Simulation summary

| Crystal | Space group | Theory | Remark | Result |
|---|---|---|---|---|
| Hf3Ni2AuZn3 | P-62m | DFT (r2SCAN) | metallic, and in good metals electrons carry most of the heat | B/G 2.33; longitudinal sound velocity 4.44 km/s; transverse speed of sound 2.32 km/s; average sound speed v$_{avg}$ 2.60 km/s; Debye temperature θ$_D$ 307 K; minimum lattice thermal conductivity κ$_{min}$ 0.80 W/(m K) |
| La2YInN | P4/mmm | r2SCAN+rVV10 | - | ε$_2$ at 0.5 eV excluding the intraband (Drude) term 2.5; ε$_2$ at 0.75 eV excluding the intraband (Drude) term 8.9; ε$_2$ at 1 eV excluding the intraband (Drude) term 20; ε$_2$ at 1.25 eV excluding the intraband (Drude) term 24; ε$_2$ at 1.5 eV excluding the intraband (Drude) term 36; ε$_2$ at 2 eV excluding the intraband (Drude) term 16 |
| Nb$_2$SbO$_7$F | Cmmm | DFT (r2SCAN) | - | electron effective mass along the a axis 0.30 m_0; electron effective mass along the b axis 0.34 m_0; electron mass parallel to the c-axis 0.55 m_0 |
| Mg$_2$SrBr$_6$ | P-31m | r2SCAN+rVV10 | - | V/N 29.6 Å^3/atom |
| Pd$_3$IrCa$_2$Ge$_4$ | P-4m2 | DFT (r2SCAN) | - | electronic DOS at the Fermi energy 0.38 per eV per atom |
| Rb2ReO2F4 | Cmc21 | hybrid DFT (HSE06) | - | largest unsigned sphere-projected magnetic moment among rhenium sites 0.36 μ_B |
| MnRb$_2$BrCl$_5$ | I4mm | hybrid DFT (HSE06) | - | calculated E$_{gap}$ 1.78 eV |
| Sc$_4$PTe$_2$S | P2/m | DFT (r2SCAN) | - | shear modulus 55.0 GPa; elastic modulus (E) 135 GPa; Poisson ratio (ν) 0.23; density 4.78 g/cm^3; bulk modulus 82.9 GPa; universal anisotropy index A^U 0.42 |